Computed values

the reaction cyclo[CCCH(O)CHCHCH]* → CCHCHCHCH(C)O* on Ru(10-11) by RPBE//rev-vdW-DF2 => transition-state energy relative to the adsorbed reactant 0.97 eV
dissociation of adsorbed C2H5 into C2H4* and H* on Si-terminated NiSi2(111) by RPBE//rev-vdW-DF2 => transition-state energy relative to the adsorbed reactant 1.77 eV
dissociation step *CCCCC → *CCC + *C2 on the (111) facet of Ir by r²SCAN+rVV10//rev-vdW-DF2 (remark: the same calculation in rev-vdW-DF2 missed its lab check) => transition-state energy relative to the adsorbed reactant 1.59 eV
the reaction Mo(NH2)Br2* → Mo(NH)Br2* + H* on Mo/N-terminated β-Mo2N(001) by rev-vdW-DF2 (remark: this method missed its lab check) => transition-state energy relative to the adsorbed reactant 1.41 eV